crystal	system	functional	remark	result
In-Zn-O in the amorphous phase (In:Zn at. ratio 1:1)	O atom (neighbours Zn at 1.95 Å (which has 4 O), Zn at 1.96 Å (4 O), In at 2.10 Å (3 O), In at 2.51 Å (5 O); 2.86 Å from the defect) at an O vacancy (charge 0; the missing O was bonded to 1 In and 2 Zn; nearest metals In at 1.2 Å, Zn at 1.8 Å, Zn at 1.8 Å, In at 3.4 Å and Zn at 3.5 Å)	r²SCAN	such values missed their lab check; a learned potential made the glass; the sign means little, as η is near 1	quadrupole coupling C_Q of ¹⁷O -2.36 MHz; field-gradient asymmetry η 0.96
Ga-Zn-O in the amorphous phase (Ga:Zn at. ratio 5:1)	O atom (neighbours Ga at 1.82 Å (which has 4 O), Ga at 1.89 Å (5 O), Ga at 1.94 Å (5 O); 3.33 Å from the defect) at interstitial H (charge -1; as H on metal; nearest metals Zn at 1.7 Å, Ga at 1.7 Å, Ga at 2.6 Å, Ga at 2.6 Å and Ga at 3.3 Å)	HSE06 on r2SCAN geometries	such values missed their lab check; a learned potential made the glass; usually not the lowest form at this charge	quadrupole coupling C_Q of ¹⁷O 4.70 MHz; field-gradient asymmetry η 0.43
amorphous In-Zn oxide (In:Zn = 2:1)	O atom (bonded to 3 In at 2.09 to 2.11 Å), defect-free, quenched sample 4	LAK on r2SCAN geometries	such values missed their lab check; a learned potential made the glass	quadrupole coupling C_Q of ¹⁷O 4.14 MHz
amorphous Ga-Zn oxide (Ga:Zn = 1:1)	O atom (bonded to 3 Ga and 1 Zn; 3.79 Å from the defect) at interstitial H (charge +1; as a hydroxyl; nearest metals Ga at 2.3 Å, Zn at 2.4 Å, Zn at 2.5 Å, Ga at 2.7 Å and Ga at 2.8 Å)	r²SCAN	such values missed their lab check; a learned potential made the glass	quadrupole coupling C_Q of ¹⁷O 2.82 MHz; field-gradient asymmetry η 0.41